Calculated properties

With PBE0-D3(BJ), we obtain for the gas-phase reaction SbH2(nPr) → SbH2 + nPr a bond dissociation enthalpy at 298 K of 222.0 kJ/mol and a reaction entropy at 298 K and 1 bar of 177 J/(mol K).
With ωB97M(2)//PBE0-D3(BJ), we obtain for the gas-phase reaction AlI → Al + I (remark: not checked against measurements) a bond dissociation enthalpy at 298 K of 361.2 kJ/mol.